First-principles data

scandium gallium aluminum nitride (ScGaAlN₃) (space group Imm2), -0.75% uniaxial strain along [010] by SCAN+rVV10 => energy relative to the unstrained cell 0.572 meV/atom, uniaxial stress, positive in tension -2.504 GPa
Mg₃BN₃ (space group P4/mmm), -1% uniaxial strain along [001] by r²SCAN => energy relative to the unstrained cell 0.969 meV/atom, uniaxial stress, positive in tension -2.807 GPa
yttrium scandium indium nitride (Y₂ScInN₄) (space group P4/mmm), +1.5% biaxial strain in the (001) plane by DFT-LDA => energy relative to the unstrained cell 6.911 meV/atom, mean in-plane stress, positive in tension 5.372 GPa
ordered BeS₀.₂Te₀.₈ (space group R3m), +2% biaxial strain in the (10-10) plane by GFN1-xTB (tight binding) => energy relative to the unstrained cell 9.618 meV/atom, mean in-plane stress, positive in tension 3.715 GPa